Task: estimate the r²SCAN ΔSCF on r²SCAN+rVV10 geometries result for a B atom (in BCl3HHfO2; bonded to 2 O, and to O of the surface) of the adsorbed product of the step B-O-H* + HfCl4 → B-O-HfCl3* + HCl (earlier: BCl3 binds at O-H and loses Cl as HCl, then H2O replaces the grafted group's Cl with OH, releasing HCl (twice)) on (101) face of alpha-cristobalite SiO₂ carrying 4.9 hydroxyls per square nanometre as single silanols (at a coverage of 0.61/nm²) (remark: its lab check passed, but had no case like this; the product may have lower forms).
Answer: B 1s XPS peak position on a binding-energy scale zeroed at the adsorbate-free surface's vacuum level and calibrated with one measured line 198.86 eV

Q: What does HSE06 ΔSCF on r²SCAN+rVV10 geometries give for a B atom (bonded to 3 C) of gaseous triethylborane (BEt3) (isolated gas-phase molecule)?
A: The boron 1s ionisation energy referred to the vacuum level and calibrated against one measured line is 195.27 eV and the B 1s chemical shift referenced to the boron atom bonded to 3 Cl in the free BCl₃ molecule is -4.71 eV.

Q: What does HSE06 ΔSCF on r²SCAN+rVV10 geometries give for a B atom (in BCl2H5HfN3; bonded to 2 N and 2 Cl) of the adsorbed product of the step Hf-N-H* + BCl3 → Hf-N-BCl2* + HCl (earlier: HfCl4 binds at N-H and loses Cl as HCl, then NH3 replaces the grafted group's Cl with NH2, releasing HCl (three times)) on β-Si₃N₄(0001) surface with 6.0 NH₂ and 6.0 NH groups per nm² (at a coverage of 0.67/nm²) (remark: its lab check passed, but had no case like this; the product may have lower forms)?
A: The B 1s XPS peak position on a binding-energy scale zeroed at the adsorbate-free surface's vacuum level and calibrated with one measured line is 194.83 eV.

Task: estimate the r²SCAN ΔSCF on r²SCAN+rVV10 geometries result for a B atom (bonded to 3 C, and to O of the surface) of intact adsorbed BMe3 on amorphous Al₂O₃ with 7.2 OH groups/nm² (at a coverage of 0.90/nm²) (remark: its lab check passed, but had no case like this; one small patch, and a learned potential made the glass; the surface is metastable, as it has a lower form).
Answer: B 1s XPS peak position on a binding-energy scale zeroed at the adsorbate-free surface's vacuum level and calibrated with one measured line 193.83 eV

Q: What does RPBE ΔSCF on r²SCAN+rVV10 geometries give for a B atom (in BCl2; bonded to 2 Cl, and to Co of the surface) of reacted BCl3 (split into BCl2 (on Co and Si) and Cl (on Co and Si)) on CoSi₂(111) without adsorbates, its outer trilayer consisting of one Co plane between two Si planes (at a coverage of 0.91/nm²) (remark: its lab check passed, but had no case like this; other products may be lower)?
A: The B 1s binding energy (referenced to the Fermi level, calibrated to one measured line) is 190.84 eV.

Q: What does PBEsol ΔSCF on r²SCAN+rVV10 geometries give for a B atom (in B2H5; bonded to 3 H and B, and to Si of the surface) of the adsorbed product of the step Si-H* + B2H6 → Si-B2H5* + H2 on H–Si(100)(2×1) with one Si–H bond per dimer atom (at a coverage of 0.85/nm²) (remark: its lab check passed, but had no case like this; the product may have lower forms; less sure, as electrons probably drifted into a level that the hole pulls down)?
A: The B 1s XPS peak position on a binding-energy scale zeroed at the adsorbate-free surface's vacuum level and calibrated with one measured line is 194.75 eV.

Task: estimate the r²SCAN ΔSCF on r²SCAN+rVV10 geometries result for a B atom (bonded to 3 H, and to 3 Ru of the surface) of intact adsorbed BH3 on clean Ru(0001) (at a coverage of 0.99/nm²) (remark: its lab check passed, but had no case like this).
Answer: B 1s binding energy (referenced to the Fermi level, calibrated to one measured line) 188.77 eV

Q: What does r²SCAN ΔSCF on r²SCAN+rVV10 geometries give for a B atom (in BCl; bonded to Cl, and to 4 Mo of the surface) of reacted BCl3 (split into BCl (on Mo) and 2 × Cl (on Mo)) on clean Mo(110) (at a coverage of 0.89/nm²) (remark: its lab check passed, but had no case like this; other products may be lower)?
A: The B 1s binding energy (referenced to the Fermi level, calibrated to one measured line) is 188.39 eV.

Task: estimate the HSE06 ΔSCF on r²SCAN+rVV10 geometries result for a B atom (in B2H6; bonded to 4 H) of reacted B2H6 (rearranged) on hydroxylated (1̄11) surface of monoclinic HfO₂ with 2.3 terminal and 2.3 bridging OH groups per nm² (at a coverage of 0.76/nm²) (remark: its lab check passed, but had no case like this; other products may be lower).
Answer: B 1s XPS peak position on a binding-energy scale zeroed at the adsorbate-free surface's vacuum level and calibrated with one measured line 193.72 eV

Task: estimate the r²SCAN ΔSCF on r²SCAN+rVV10 geometries result for a B atom (in B2H6; bonded to 3 H, and to O of the surface) of reacted B2H6 (rearranged) on clean (1̄11)-oriented monoclinic ZrO₂ surface (at a coverage of 0.75/nm²) (remark: its lab check passed, but had no case like this; other products may be lower).
Answer: B 1s XPS peak position on a binding-energy scale zeroed at the adsorbate-free surface's vacuum level and calibrated with one measured line 195.44 eV

Q: What does PBEsol ΔSCF on r²SCAN+rVV10 geometries give for a B atom (bonded to 3 C, and to 2 Ru of the surface) of intact adsorbed BMe3 on bare RuAl(110) (coverage 1.00 per nm²) (remark: its lab check passed, but had no case like this)?
A: The B 1s binding energy (referenced to the Fermi level, calibrated to one measured line) is 188.84 eV.

Task: estimate the HSE06 ΔSCF on r²SCAN+rVV10 geometries result for a B atom (bonded to 3 O) of gaseous triisopropoxyborane (B(OiPr)3) (isolated molecule).
Answer: boron 1s ionisation energy referred to the vacuum level and calibrated against one measured line 197.32 eV and B 1s chemical shift referenced to the boron atom bonded to 3 Cl in the free BCl₃ molecule -2.66 eV

Task: estimate the RPBE ΔSCF on r²SCAN+rVV10 geometries result for a B atom (bonded to 4 H and B, and to 2 Ni of the surface) of intact adsorbed B2H6 on bare NiSi(010), in the setting Pnma, whose b is the shortest axis (coverage 0.89 per nm²) (remark: its lab check passed, but had no case like this; the thin slab distorts; the surface is metastable, as it has a lower form; at best metastable, as a reacted form is lower; a bond of the surface opens).
Answer: B 1s binding energy (referenced to the Fermi level, calibrated to one measured line) 190.70 eV